Task: estimate the HSE06 hybrid DFT result for Li adsorbed on free-standing monolayer 1T-SnS$_{2}$ (remark: a shallow level, mostly set by the cell's size; depends on the cell's size; such values missed their lab check).
Answer: (0/+) charge transition level above the VBM 2.08 eV, (0/+) charge transition level below the CBM 0.45 eV and vacuum-aligned ε(+1/0) -5.37 eV

Task: estimate the harmonic transition-state theory on r2SCAN+rVV10//rev-vdW-DF2 result for CCN(ads) → C2(ads) + N(ads) on the Ru(10$\bar{1}$5) surface (remark: the same calculation in rev-vdW-DF2 missed its lab check on barriers).
Answer: log10 of the forward rate constant in s⁻¹ at 200 °C -3.6, log10 of the forward rate constant in s⁻¹ at 300 °C -0.7, log10 of the forward rate constant in s⁻¹ at 400 °C 1.3 and log10 of the reverse reaction rate per site in s⁻¹ at unit coverages and 300 °C -9.6

Q: What does rev-vdW-DF2 give for the reaction Ru(Me-amd)2(CO)2* → Ru(Me-amd)(CO)2* + Me-amd* on Al-terminated RuAl(100) (Me-amd: N,N'-dimethylacetamidinate) (remark: the saddle is mainly another motion than the bond's breaking)?
A: The length of the breaking Ru-N bond in the transition state is 2.28 Å, the magnitude of the TS imaginary frequency with the slab atoms held fixed is 56 cm⁻¹, the net Bader charge on the adsorbate in the activated complex is -1.99 e and the change in forward activation energy on including zero-point energy is -0.01 eV.

Q: What does r2SCAN on r2SCAN+rVV10 geometries give for a free-standing (100) film of 8 cation layers cut from tetragonal (P42/nmc) Hf0.5Zr0.5O2 (indexed on a 3.6 × 3.6 × 5.2 Å cell, Hf and Zr in alternate planes, with 5 H2O taken up on each face per 37 Å² cell) (remark: not checked against measurements)?
A: The E − E$_{ref}$ (ref.: bulk monoclinic P21/c with isolated H$_{2}$O at 0 K) is -111.5 meV per cation and the energy of the parent bulk crystal relative to the bulk monoclinic (P21/c) phase is 113.7 meV per cation.